| compound | space group | case | experiment | method | remark | work function [eV] |
|---|---|---|---|---|---|---|
| 2H-metallic silver(0001) surface | - | 7.1 Å thick | Ag (phase not stated): work function = 4.26 eV (relatively uncertain value, photoemission) | vdW-DF-C09 | - | 4.6 |
| trigonal NaTiWO4 | #156 | two-dimensional structure, layer count 1 | - | PBE+D3(BJ) | doubtful | 6.6 |
| CaF2-type nickel disilicide(111) surface | - | 9.3 Å thick | NiSi2 (Fm-3m): work function = 5.03 eV | DFT (LDA) | - | 4.6 |
| trigonal MnFeTe2(11-20) surface | #164 | 4.1 Å thick | - | DFT-PBE | - | 4.9 |
| AlB2-type zirconium boride(11-20) surface | - | 4.7 Å thick | ZrB2 (P6/mmm): work function = 3.7 eV (probably effective work function, type uncertain, thermionic emission) | DFT-PBE | - | 4.0 |
| titanium(IV) selenide (TiSe2) | - | Sc substitutional on Ti in a sheet, 25% Sc-doped | - | DFT (r2SCAN) | doubtful | 6.2 |
| CuZn | R-3m | (11-20) surface, 7.9 Å film | - | DFT (r2SCAN) | - | 4.1 |
| TiSi | Cmmm | (100) surface, 9.1 Å film | - | DFT-PBE | - | 3.9 |
| HfWCo | Fmmm | (110) surface, 6.4 Å film | - | DFT-PBEsol | - | 4.4 |
| Ni3Sn2 | Pnma | (001) surface, 4.1 Å film | - | DFT (r2SCAN) | - | 4.6 |
| WC-type MoN | P-6m2 | (11-20) surface, 4.3 Å film | MoN (phase not stated): work function = 5.33 eV (capacitor top electrode material) | DFT (r2SCAN) | - | 4.1 |
| NaAlSi | - | slab model of the (100) surface, ca. 8 Å thick, outermost aluminum exchanged for thallium | - | PBE+D3(BJ) | - | 3.7 |
| 4H-Cu | P63/mmc | (0001) surface, 4.2 Å film | Cu (Fm-3m): work function = 4.47 eV | PBE+D4 | - | 4.7 |
| fcc palladium(110) surface | - | 5.6 Å thick | work function = 5.2 eV (single crystal, (110) face, photoemission) | DFT (LDA) | - | 5.4 |
| trigonal CrMoCN(11-20) surface | #156 | 7.0 Å thick | - | DFT (LDA) | doubtful | 4.6 |
| LaMnAs | - | slab model of the (100) surface, thickness t ≈ 8 Å (ordered-cell indices), Y substitution at the outermost La sites | - | DFT-PBE | - | 3.2 |